HgMg3Te4 (Amm2), +1% uniaxial strain along [001] by LDA -> elastic strain energy 0.217 meV/atom, uniaxial stress (tension positive) 0.213 GPa
GeTiS2Se2 (P3m1) by LDA -> DOS within ~0.4 eV of E_F 0.304 states/eV per atom
YZrPt4Al2 (No. 187) by HSE06 -> DOS within ~0.2 eV of E_F 0.495 states/eV per atom
MgLuNO (No. 51) by r2SCAN+D3(BJ)-ATM -> effective mass of electrons 0.31 m_0
Pd3In2S2 (No. 166) by r2SCAN -> theoretical density 7.674 g/cm3, mean nearest-neighbor separation 2.486 Å, a 5.801 Å, unit-cell parameter c 13.66 Å, average distance from the Pd site to its 2 nearest neighbors 2.336 Å
CoRhF6 (No. 148) by r2SCAN -> ΔH_f -1.98 eV per atom
In3Ga3SSe5 (No. 8) by LDA -> reciprocal of the direction-averaged inverse hole effective mass 0.193 m_0
Li3CeBi2 (No. 164) by r2SCAN+SOC -> calculated band gap 0.00 eV
NaCd2GaSe2S2 (No. 42) by PBEsol -> mean electronic dielectric constant ε_∞ 6.019, directionally averaged long-wavelength refractive index 2.453
RuIrAu2 (No. 119) by r2SCAN -> ΔH_f 0.44 eV per atom
Tl2HSeBr (P21/m), +2.4% biaxial strain in the (001) plane, other dimensions held by r2SCAN -> lowest q = 0 optical phonon frequency ν_opt (minus sign if imaginary) 16.29 cm^-1, mean electronic dielectric constant ε_∞ 5.614, directionally averaged long-wavelength refractive index 2.369
InGaBP3 (No. 156), [0001] axis strained uniaxially by -3% by PET-OMat-S+D3(BJ) (machine-learned potential) -> direction-averaged lattice contribution to the thermal conductivity at room temperature 6.379 W/m-K, lattice contribution to the thermal conductivity normal to the c axis at room temperature 7.177 W/m-K, c-axis κ_lat at room temperature 4.784 W/m-K, average κ_L at room temperature (isotopically pure) 6.422 W/m-K
ZnRh2In (No. 225), lattice fixed to that of FeRh2In by HSE06 -> DOS within ~0.2 eV of E_F 0.260 states/eV per atom, average band velocity magnitude at E_F 8.509 10⁵ m/s
L11 PtPd by PBEsol -> lowest q = 0 optical phonon frequency ν_opt (minus sign if imaginary) 108.0 cm^-1
HgNi (Pm-3m), -0.75% biaxial strain in the (001) plane by PBEsol+DMFT -> largest paramagnetic-state d-shell local moment at long times 0.102 μ_B, largest instantaneous d-electron local moment 0.925 μ_B, mass enhancement factor 1.533
MgHfIrAl (F-43m) by PBEsol (remark: without LO-TO splitting) -> top zone-centre optical mode 340 cm^-1
CdZn2S2Te (No. 44) by BEEF-vdW -> reciprocal of the direction-averaged inverse hole effective mass 0.549 m_0
Mn3Ga (No. 225) by r2SCAN+rVV10 (remark: not the ground state) -> ΔH_f -0.02 eV per atom
O1-nickel(IV) oxide (No. 164), [1-100] axis strained uniaxially by +0.75% by rev-vdW-DF2 (remark: without LO-TO splitting) -> top zone-centre optical mode 631 cm^-1
MgZrCo4 (No. 216) by AM05 -> ΔH_f -0.22 eV per atom
TaV5Rh2 (No. 115) by MACE-MPA-0 (machine-learned potential) -> V/N 14.2 Å³ per atom
La2CdO2 (No. 139) by PBEsol -> compression modulus 56 GPa
Li2PdH4 (No. 139) by r2SCAN -> reciprocal of the direction-averaged inverse hole effective mass 1.409 m_0
ordered Sn0.5Ge0.5S2 (No. 82), (100) plane strained biaxially by +4.5%, remaining dimensions unchanged by HSE06 -> mean nearest-neighbor separation 2.264 Å, shortest S–X distance (X in the first shell) 2.229 Å, maximum distance from S to its first-shell neighbors 2.432 Å